DFT results

Compound	Symmetry	Case	Method	Remark	Result
amorphous oxide with a metal composition of In:Ga:Zn = 1:2:1	-	Ga atom (with a share of the trapped electrons; neighbours O at 1.96, 1.98 and 2.01 Å; H at 1.76 Å; nearest metal Ga at 2.43 Å; 1.36 Å from the defect) at an O vacancy holding one H (charge -1; as H on metal; the missing O was bonded to 2 Ga and 1 Zn; nearest metals Ga at 1.4 Å, Ga at 2.1 Å, Zn at 2.6 Å, Ga at 2.9 Å and Ga at 3.1 Å)	DFT-r2SCAN	not checked against measurements; a learned potential made the glass; it may ionize in a larger cell; metals trap two of the electrons, and in HSE06 such forms are almost never as stable as charge +1; without the cell's charged background, about 0.2 eV higher per unit of positive charge; with the core hole its sign may differ	Ga 1s XPS binding energy shift (initial-state approximation) referenced to the mean of all Ga sites in the defect-free film -0.02 eV; ΔEB(Ga 1s, initial state) with respect to the same site in the defect-free cell -0.10 eV
oxygen vacancy with incorporated fluorine near the interface between amorphous SiO2 and the amorphous InGaZnO4 beneath it	-	z = 0.1 Å into amorphous SiO2, with z = 0 at interface 2	DFT-HSE06	one site in one model; a nearby site is lower; a lower state of another sort isn't counted; not checked against measurements	fluorine binding energy with respect to interstitial F 3.8 Å into amorphous SiO2 (positive = bound), Fermi level at the valence-band maximum of amorphous InGaZnO4 4.15 eV; Eb(F) referenced to F interstitial 3.8 Å inside a-SiO2, bound > 0, EF = midgap of a-InGaZnO4 4.15 eV
wurtzite zinc oxide	-	Ag(Zn)-In(Zn) associate, charge +1, spin 1/2, about C1 symmetry, nucleus: Zn with 4 O at 1.96 to 1.99 Å, 3.06 Å from the atom with the most spin	DFT-HSE06	the isotropic part lacks core polarization	principal component of A(⁶⁷Zn) with the smallest absolute value -4.32 MHz; ⁶⁷Zn principal hyperfine coupling constant (intermediate in magnitude) -6.33 MHz; principal component of A(⁶⁷Zn) with the largest absolute value -6.80 MHz
Mg-doped, O-deficient tetragonal Hf0.5Zr0.5O2 (P42/nmc) with Mg on 6.25% of cation sites and compensating vacancies on 3.12% of O sites	-	epitaxial constraint: polar phase (111), biaxial strain -2%, orientation of lowest energy for this phase, 1 SQS, Hf15Zr15Mg2O62	DFT-r2SCAN	the same calculation in r2SCAN+rVV10 missed its lab check; the tetragonal cell is distorted, and is tetragonal only on average	⟨ε^S⟩, static relative permittivity 30.9; static permittivity normal to the film at fixed strain, with its fourfold axis at about 55° to the film's normal 29.1; minimum principal static dielectric constant (clamped, constant strain) 20.1; intermediate principal static dielectric constant (strain-clamped) 31.0; highest principal static relative permittivity at constant strain 41.6
single Zr adatom on the clean (0001) surface of α-quartz SiO2, reconstructed into siloxane bridges	-	-	transition-state theory on r²SCAN+rVV10	this method missed its lab check on barriers; the search for paths was incomplete	surface-diffusion hop rate per path, lowest-barrier direction, 25 °C 1.9e+10 s⁻¹; surface-diffusion hop rate per path, lowest-barrier direction, 100 °C 5.4e+10 s⁻¹
reaction Al(iPr-amd)(CH3)2* → Al(CH3)2* + iPr-amd* on Al/Cu-terminated θ-CuAl2(101)	-	iPr-amd: N,N'-diisopropylacetamidinate	RPBE//rev-vdW-DF2	-	energy of the activated complex relative to the reactant in the gas phase 1.18 eV
rutile SnO2(110) fluorinated to a coverage of 9.3 F atoms/nm²	-	reaction Sn(N2H4)2* + 4 F* → Sn vacancy + SnF4(N2H4)2(g) at a top Sn atom (originally bonded to 5 O and 1 F), surface area of 1.29 nm² per cell	rev-vdW-DF2//r²SCAN+rVV10	not checked against measurements; a state may be metastable; sensitive to the slab's thickness	energy to desorb the etch product 3.41 eV
amorphous oxide with a metal composition of In:Ga:Zn = 1:3:2	-	O atom (neighbours Ga at 1.88 Å (which has 4 O), Ga at 1.96 Å (5 O), In at 2.20 Å (5 O), Zn at 2.37 Å (5 O)), no defects, quench #5, broadening = 1 eV, energy calibrated to expt. ZnO peak	r²SCAN with half a core hole	such values missed their lab check; a learned potential made the glass	oxygen K-edge XAS onset (0.25 Mb cross-section threshold) 532.16 eV; center of gravity of the O K-edge absorption from 528 to 548 eV 539.01 eV; oxygen K-edge absorption peak energy (1st of 3 peaks) 534.2 eV; position of the 2nd of 3 oxygen K-edge absorption peaks 536.2 eV; O K-edge XANES peak position (peak 3 of 3) 541.5 eV
amorphous oxide with a metal composition of In:Ga:Zn = 2:3:1	-	O atom (bonded to 1 In, 1 Ga and 1 Zn at 1.81 to 2.07 Å), quenched structure 8, no defects	DFT-r2SCAN	such values missed their lab check; a learned potential made the glass	¹⁷O quadrupolar coupling constant C_Q 4.32 MHz; electric field gradient asymmetry parameter 0.09
the reaction MoF6* → MoF5* + F* on Si-terminated tetragonal MoSi2(112) precovered with 6.5 Cl per nm²	-	1.24 nm² cell	RPBE//rev-vdW-DF2	the surface itself rearranges; the layer rearranges into a higher form than its reference, and a lower one may exist; may include a further rebuilding of the surface; the reactant is unbound in this method, so this means little	ETS − EIS, with the adsorbed reactant as initial state 0.13 eV
a-InGaO (In:Ga = 3:1)	-	In atom (bonded to 5 O; 3.80 Å from the defect) at an O vacancy holding two H (charge 0; as two H on metals; the missing O was bonded to 4 In; nearest metals In at 2.2 Å, In at 2.2 Å, In at 2.2 Å, In at 2.4 Å and In at 3.7 Å)	HSE06 on r²SCAN geometries	such values missed their lab check, which had only other elements; a learned potential made the glass	indium-115 quadrupolar coupling C_Q 292 MHz
one Sr atom on free-standing pristine monolayer 1H-MoS2	-	at its deepest site	r²SCAN+rVV10	-	vertical distance from the sheet midplane 3.72 angstrom; Bader charge of Sr 1.26 e; distance of closest approach between Sr and S atoms 2.86 angstrom
Ir(111), with a quarter layer of O in fcc hollows (2×2)	-	Si atom (bonded to 2 H and 2 N) of intact adsorbed SiH2(NMe2)2, coverage 0.98 per nm²	r²SCAN ΔSCF on r²SCAN+rVV10 geometries	its lab check passed, but had no case like this; at best metastable, as a reacted form is lower	Si 2p3/2 binding energy (referenced to the Fermi level, calibrated to one measured line) 100.91 eV
SiO2 on Si(001) (model 3)	-	Si atom (bonded to 3 Si at 2.30 to 2.42 Å; 2.5 Å from the defect's centre; 2.3 Å into the Si from the interface) at a Si vacancy with added 2 H (charge -1; spin moment 1 μB; 3.4 Å into the Si from the interface) in a stack	HSE06 ΔSCF	atoms' shifts narrowly missed their lab check; one small model of the interface; the mean of any spin-split line; the frozen core made Si's shifts 12% too large in test molecules	Si 2p binding energy shift with respect to the average in the interior of defect-free silicon -1.17 eV
zinc-blende GaSb	F-43m	Se on Sb's site, in the growth that favours it most, with chemical potentials relative to the elements of -1.35 eV for Se and -0.42 eV for Sb	r²SCAN+rVV10 with HSE06 band edges	an unsure finite-size correction; not checked against measurements	formation energy (charge +1, Fermi level at VBM) 0.39 eV; defect formation energy E^f for a mid-gap Fermi level 0.82 eV
Ni2Si (dinickel silicide)	Pnma	one extra Ti atom, having replaced one Ni by kick-out, that Ni pushed off its site	DFT-r2SCAN	-	Bader charge on Ti 1.44 e; local magnetic moment on Ti 0 Bohr magnetons; relaxation volume ΔV_rel 24.8 Å³; shortest titanium-silicon distance 2.52 angstrom; shortest titanium-nickel distance 2.59 angstrom